Computed values

With r²SCAN, we obtain for hexagonal CoRu7 intermetallic [#187] a magnetic moment of 0.00 μB/atom.